Calculated properties

BiBO$_{3}$ in P2$_{1}$/c, #14 | r2SCAN meta-GGA | Fröhlich hole–LO-phonon coupling constant α 3.19 | large hole polaron binding energy 181.2 meV | effective mass of the large hole polaron 2.442 mₑ | optical dielectric constant entering the Fröhlich polaron model 4.20 | static relative permittivity ε$_{s}$ entering the polaron model 17.2 | mean longitudinal optical phonon energy ħω_LO 54 meV
FeAlSi in Cmcm, #63, nonmagnetic calculation | r2SCAN meta-GGA | mean atomic volume 13 Å3/atom